At the PBEsol+D3(BJ) level, Au3Cu13 [Amm2] shows a density of states within about 0.4 eV of the Fermi energy of 0.295 states/eV per atom.

At the DFT (LDA) level, vanadium at the Ti position in RuTi2Sr3O9 [#65] (1/4 substitution) shows a density of states within about 0.4 eV of the Fermi energy of 0.261 states/eV per atom, a spin polarization near E_F of -5.33 %, a total spin magnetic moment of the cell of 0.997 μB and a max. atomic spin moment m_s of 0.356 μB.

According to DFT (LDA), Ti3Mo3Al2 [R32] has a density of states within about 0.4 eV of the Fermi energy of 1.104 states/eV per atom.

At the hybrid DFT (HSE06) level, a neutral missing Nb atom (V_Nb) (site 2 of 3) in ordered Ta0.375Nb0.625 [#123] (32 atoms per supercell) shows a density of states within about 0.4 eV of the Fermi energy of 1.115 states/eV per atom.

At the vdW-DF-cx level, Ni at the Cu position (Ni_Cu) in CuPt7 [#225] (1/4 substitution) shows a density of states within about 0.4 eV of the Fermi energy of 1.285 states/eV per atom, a spin polarization near E_F of -8.70 % and a max. atomic spin moment m_s of 0.906 μB.

At the DFT (PBEsol) level, Sr at the Ca position (Sr_Ca) in CuCaSb [#194] (1/8 substitution) shows a density of states within about 0.4 eV of the Fermi energy of 0.196 states/eV per atom.

According to hybrid DFT (HSE06), W2HfC2 [#166] has a density of states within about 0.4 eV of the Fermi energy of 0.348 states/eV per atom.

According to OFR2, a neutral As-on-P antisite (site 4 of 4) in Nb8AsP7 [Cmm2] (32-atom cell) has a density of states within about 0.4 eV of the Fermi energy of 0.276 states/eV per atom.

At the vdW-DF3-opt1 level, AuTa4C3 [#194] shows a density of states within about 0.4 eV of the Fermi energy of 0.393 states/eV per atom.

According to DFT (r2SCAN), Ag at the Zr position (Ag_Zr) in Zr2Al4C5 [#166] (1/6 substitution) has a density of states within about 0.4 eV of the Fermi energy of 0.253 states/eV per atom.

At the r²SCAN+SOC level, Sc substituting for Sr (14-fold site) in Ba2Sr3InGa5 [P-6m2] (1 in 12) shows a density of states within about 0.4 eV of the Fermi energy of 0.558 states/eV per atom.

According to DFT (r2SCAN), Zr6SiSb2 [#157] (remark: doubtful: the average over energy may be far from the value at the Fermi level itself, and can even change the other way) has a density of states within about 0.4 eV of the Fermi energy of 0.550 states/eV per atom.

According to DFT (LDA), fluorite-type Sn2Pt has a density of states within about 0.4 eV of the Fermi energy of 0.382 states/eV per atom.

According to DFT (LDA), a neutral Ga-on-Rh antisite in CaRhGa3 [I4mm] (25-atom cell) has a density of states within about 0.4 eV of the Fermi energy of 0.445 states/eV per atom.

According to DFT (r2SCAN), GaIn3Rh4Zr4 [#44] has a density of states within about 0.4 eV of the Fermi energy of 0.686 states/eV per atom and a ΔE_mix vs. P-6m2 ZrRhGa and P-6m2 ZrRhIn of 7.625 meV atom⁻¹.

At the DFT (LDA) level, a neutral Sb-on-Sr antisite (Sb_Sr) in Pt3PdSr2Sb4 [#115] (30 atoms per supercell) shows a density of states within about 0.4 eV of the Fermi energy of 0.434 states/eV per atom.